{"compound": "ScInGaN3", "space_group": "Imm2", "system": "-1.2% biaxial strain in the (001) plane", "method": "GGA-PBEsol", "remark": "without LO-TO splitting", "highest zone-center phonon frequency [cm⁻¹]": 647}
{"compound": "rh-indium(III) oxide", "experiment": "In2O3 (cubic, Ia-3): band gap 2.8 eV", "method": "WC", "calculated smallest direct gap [eV]": 1.166}
{"compound": "Ta2WMoSi8", "space_group": "Cmm2", "system": "-3% biaxial strain in the (100) plane", "method": "r²SCAN", "calculated band gap [eV]": 0.00}
{"compound": "CsRbZrI6", "space_group": "F-43m", "method": "HSE03", "calculated band gap [eV]": 2.36}
{"compound": "SnPtTe4", "space_group": "P3m1", "method": "TPSS", "remark": "doubtful: it includes the strain energy of another functional's geometry", "formation energy [eV per atom]": -0.24}
{"compound": "LuCoMnO4", "space_group": "R3m", "system": "-1.5% biaxial strain in the (0001) plane", "method": "PET-OMat-S (machine-learned potential)", "volume [Å³ per atom]": 12.2}
{"compound": "PbSiS3", "space_group": "R3c", "system": "-2% uniaxial strain along [0001]", "method": "HSE", "calculated smallest direct gap [eV]": 2.040}
{"compound": "La2PbS4", "space_group": "I-42d", "system": "-1.5% uniaxial strain along [110]", "method": "GGA-PBE", "mean transverse strain [%]": 0.596}
{"compound": "TaRuRhCo", "space_group": "Pmmm", "system": "at 7.5 GPa", "method": "DFT-LDA", "density of states within about 0.2 eV of the Fermi level [states/eV per atom]": 0.926, "mean Fermi velocity [10⁵ m/s]": 3.817}
{"compound": "SnZnO2", "space_group": "P4mm", "method": "r2SCAN+D3(BJ)", "volume [Å³ per atom]": 16.8}
{"compound": "Ti2AgAl5", "space_group": "P2", "method": "GGA-PBEsol", "density of states within about 0.2 eV of the Fermi level [states/eV per atom]": 0.649}
{"compound": "ordered Hf0.2Zr0.8N", "space_group": "Immm", "method": "GGA-PBE", "formation energy [eV per atom]": -1.95}
{"compound": "Ti2Si3C5", "space_group": "P3m1", "system": "+2.4% uniaxial strain along [1-100], other dimensions held", "method": "TPSS", "calculated band gap [eV]": 1.06}
{"compound": "kochkarite (PbBi4Te7)", "space_group": "P-3m1", "experiment": "electron mass 0.29 m_e (298 K, effective carrier mass, strongly degenerate n-type, plasma-edge reflectivity)", "method": "GLLB-SC", "mean electron effective mass [electron masses]": 0.14}
{"compound": "dimanganese phosphide", "space_group": "P-62m", "system": "spins ferromagnetic", "experiment": "Mn2P (hexagonal, P-62m): ordered moment 1.68 μB (for Mn, 4.2 K, Mn II site)", "method": "AM05", "density of states within about 0.2 eV of the Fermi level [states/eV per atom]": 0.893, "spin polarisation near the Fermi level [%]": 45.28, "largest spin moment on one atom [μB]": 2.531}
{"compound": "BaCr2P4O14", "space_group": "P-1", "method": "PBE+U", "volume [Å³ per atom]": 13.8}